Calculated properties

Q: What does harmonic transition-state theory on optB88-vdW//rev-vdW-DF2 give for the reaction IrF6* → IrF5* + F* on Ir(111) precovered with 5.8 CO per nm² (1.03 nm² cell) (remark: the same calculation in rev-vdW-DF2 missed its lab check on clean surfaces' barriers; may be too fast, as any rise to the separated fragments isn't counted)?
A: The base-10 logarithm of the forward reaction rate constant in s⁻¹ at 200 °C is 11.6, the base-10 logarithm of the forward reaction rate constant in s⁻¹ at 300 °C is 11.8, the base-10 logarithm of the forward reaction rate constant in s⁻¹ at 400 °C is 12.0 and the base-10 logarithm of the reaction probability per incident gas molecule at 300 °C, if not blocked by the layer is 0.0.

Task: estimate the harmonic transition-state theory on optB88-vdW//rev-vdW-DF2 result for (CH3)3CNH2* decomposition to CH3C(CH2)(CH3)NH2* and H* on the (0001) face of ruthenium carrying 2.5 acetylacetonate groups per square nanometer (1.59 nm² cell, acac: acetylacetonate) (remark: the same calculation in rev-vdW-DF2 missed its lab check on clean surfaces' barriers; may be too fast, as any rise to the separated fragments isn't counted).
Answer: base-10 logarithm of the forward reaction rate constant in s⁻¹ at 200 °C 9.8, base-10 logarithm of the forward reaction rate constant in s⁻¹ at 300 °C 10.2 and base-10 logarithm of the forward reaction rate constant in s⁻¹ at 400 °C 10.5

Q: What does harmonic transition-state theory on RPBE//rev-vdW-DF2 give for the surface reaction CH2CH(CH2)O* + O* ⟶ CH2CH(CH)O* + OH* on the Rh(100) slab?
A: The log10 of the forward rate coefficient in s⁻¹ per surface site at 200 °C, for unit coverages of the reactants is 2.2, the log10 of the forward rate coefficient in s⁻¹ per surface site at 300 °C, for unit coverages of the reactants is 4.0, the log10 of the forward rate coefficient in s⁻¹ per surface site at 400 °C, for unit coverages of the reactants is 5.2 and the log10 of the site-normalized backward rate constant in s⁻¹ at unit coverages, 300 °C is 4.5.

Q: What does harmonic transition-state theory on r2SCAN+rVV10//rev-vdW-DF2 give for bond scission in adsorbed SiH3I yielding SiH3* + I* on the Ni/Si termination of NiSi(010) (Miller indices for b < a < c) (remark: the same calculation in rev-vdW-DF2 missed its lab check on barriers; it probably has a faster way to split)?
A: The base-10 logarithm of the forward reaction rate constant in s⁻¹ at 200 °C is 12.8, the base-10 logarithm of the forward reaction rate constant in s⁻¹ at 300 °C is 12.7, the base-10 logarithm of the forward reaction rate constant in s⁻¹ at 400 °C is 12.7 and the log10 of the reactive sticking probability at 300 °C is 0.0.

Task: estimate the harmonic transition-state theory on r2SCAN+rVV10//rev-vdW-DF2 result for the reaction NiCpN* → Ni(Cp)* + N* on Al-terminated NiAl(100) (remark: the same calculation in rev-vdW-DF2 missed its lab check on barriers).
Answer: base-10 logarithm of the forward reaction rate constant in s⁻¹ at 200 °C 7.8, base-10 logarithm of the forward reaction rate constant in s⁻¹ at 300 °C 8.7, base-10 logarithm of the forward reaction rate constant in s⁻¹ at 400 °C 9.3 and log10 of the site-normalized backward rate constant in s⁻¹ at unit coverages, 300 °C -5.6

Task: estimate the harmonic transition-state theory on optB88-vdW//rev-vdW-DF2 result for the dissociation of adsorbed HCOOH into adsorbed COOH and H on CH2CHCH2-precovered Mo(321) (2.7 CH2CHCH2 per nm²) (1.11 nm² cell) (remark: the same calculation in rev-vdW-DF2 missed its lab check on clean surfaces' barriers; the barrier may be too high, as the path starts above the reactants' lowest state).
Answer: base-10 logarithm of the forward reaction rate constant in s⁻¹ at 200 °C 7.1, base-10 logarithm of the forward reaction rate constant in s⁻¹ at 300 °C 8.2, base-10 logarithm of the forward reaction rate constant in s⁻¹ at 400 °C 9.0 and log10 of the site-normalized backward rate constant in s⁻¹ at unit coverages, 300 °C 2.7

Task: estimate the harmonic transition-state theory on rev-vdW-DF2 result for *SiH2Br → *SiH2 + *Br on Mo5Si3(110) (Si-terminated) (remark: this method missed its lab check on barriers).
Answer: base-10 logarithm of the forward reaction rate constant in s⁻¹ at 200 °C 5.1, base-10 logarithm of the forward reaction rate constant in s⁻¹ at 300 °C 6.4, base-10 logarithm of the forward reaction rate constant in s⁻¹ at 400 °C 7.4 and log10 of the site-normalized backward rate constant in s⁻¹ at unit coverages, 300 °C 3.6

Task: estimate the harmonic transition-state theory on rev-vdW-DF2 result for the decomposition SiFCH3* → CH3* + SiF* on MoSi2(110) (tetragonal, Mo/Si-terminated) (remark: this method missed its lab check on barriers).
Answer: base-10 logarithm of the forward reaction rate constant in s⁻¹ at 200 °C 4.6, base-10 logarithm of the forward reaction rate constant in s⁻¹ at 300 °C 5.8, base-10 logarithm of the forward reaction rate constant in s⁻¹ at 400 °C 6.7 and log10 of the site-normalized backward rate constant in s⁻¹ at unit coverages, 300 °C 9.9

Q: What does harmonic transition-state theory on optB88-vdW//rev-vdW-DF2 give for the reaction Al(C2H5)2(Cp)* → Al(C2H5)(Cp)* + C2H5* on Al-terminated θ-CuAl2(001) (remark: the same calculation in rev-vdW-DF2 missed its lab check on barriers; an adsorbate's ring lies on the surface, and has nearly left its metal)?
A: The base-10 logarithm of the forward reaction rate constant in s⁻¹ at 200 °C is 11.1, the base-10 logarithm of the forward reaction rate constant in s⁻¹ at 300 °C is 11.4 and the base-10 logarithm of the forward reaction rate constant in s⁻¹ at 400 °C is 11.7.

Task: estimate the harmonic transition-state theory on r2SCAN+rVV10//rev-vdW-DF2 result for the reaction Hf(CH3)2Cp2* → Hf(CH3)Cp2* + CH3* on Hf/N-terminated HfN(100) (remark: the same calculation in rev-vdW-DF2 missed its lab check on barriers; an adsorbed state has a lower form, perhaps behind a barrier).
Answer: base-10 logarithm of the forward reaction rate constant in s⁻¹ at 200 °C 6.0, base-10 logarithm of the forward reaction rate constant in s⁻¹ at 300 °C 7.0 and base-10 logarithm of the forward reaction rate constant in s⁻¹ at 400 °C 7.7

Task: estimate the harmonic transition-state theory on RPBE//rev-vdW-DF2 result for the reaction Al(N(CH3)2)3* → Al(N(CH3)2)2* + N(CH3)2* on Al-terminated RuAl(100) precovered with 1.9 (EtCp) per nm² (1.61 nm² cell) (remark: the layer rearranges into a higher form than its reference, and a lower one may exist; the layer has a lower arrangement that the search missed; the search may have missed a lower arrangement of the layer; may be too fast, as any rise to the separated fragments isn't counted; the reactant is unbound in this method, so this means little).
Answer: base-10 logarithm of the forward reaction rate constant in s⁻¹ at 200 °C 6.3, base-10 logarithm of the forward reaction rate constant in s⁻¹ at 300 °C 7.6 and base-10 logarithm of the forward reaction rate constant in s⁻¹ at 400 °C 8.4

Q: What does harmonic transition-state theory on optB88-vdW//rev-vdW-DF2 give for the reaction Zr(N(CH3)2)2(Cp)* → Zr(N(CH3)2)2* + (Cp)* on Al-terminated D023-ZrAl3(110) (remark: the same calculation in rev-vdW-DF2 missed its lab check on barriers; the saddle has no imaginary mode on a rigid slab)?
A: The base-10 logarithm of the forward reaction rate constant in s⁻¹ at 200 °C is -10.5, the base-10 logarithm of the forward reaction rate constant in s⁻¹ at 300 °C is -6.3, the base-10 logarithm of the forward reaction rate constant in s⁻¹ at 400 °C is -3.3 and the log10 of the site-normalized backward rate constant in s⁻¹ at unit coverages, 300 °C is -1.2.